Simulation summary

| Crystal | Space group | Theory | Mean bond length at the Sr site for 2-fold coordination [Å] | Mean bond length at the Ba site for 2-fold coordination [Å] |
|---|---|---|---|---|
| monoclinic ordered Ba₁.₅Sr₀.₅OI₂ | #8 | PBE | 2.394 | 2.557 |